monoclinic Sr2Ti6O11N2 (Cm, no. 8) / DFT-r2SCAN / electron effective mass along b 1.4 m₀ / effective mass of electrons at an angle of 2° to the crystallographic c axis 35 m₀
triclinic C17H19ClN2O (P-1, no. 2) / r2SCAN+rVV10 / electron occupation of the 2p subshell per carbon atom 2.8 / barycentre of the filled part of the C 2p band referenced to the valence band edge E_v -4.82 eV / electron occupation of the 1s subshell per hydrogen atom 0.6 / barycentre of the filled part of the H 1s band referenced to the valence band edge E_v -5.12 eV / electron occupation of the 2p subshell per oxygen atom 4.6 / barycentre of the filled part of the O 2p band referenced to the valence band edge E_v -4.93 eV